Computed values

formula	symmetry	method	remark	largest screened d-shell local moment in the paramagnetic phase [μ_B]	largest instantaneous d-shell magnetic moment [μ_B]
Cu3Nb2O8	P-1	PBEsol+DMFT	not the ground state	0.926	0.978